Computed values

Crystal, System, Functional, Remark, Areal density of contacts from the film's Mg to the electrode's Zr [per nm²], Shortest length of contacts from the film's Mg to the electrode's Zr [Å], Mean length of contacts from the film's Mg to the electrode's Zr [Å]
"short-circuited ZrB2/wz-Zn0.67Mg0.33O/ZrB2 heterostructure (Zr-terminated electrodes, all layers (0001)-oriented)", "8 cation planes thick, ordered alloy with zigzag chains of the rarer cation, AlB2-type ZrB2 strained to fit the film, single domain, at the interface that the polarization points away from", r2SCAN+rVV10, not checked against measurements; an interface reacted, 7.3, 3.05, 3.19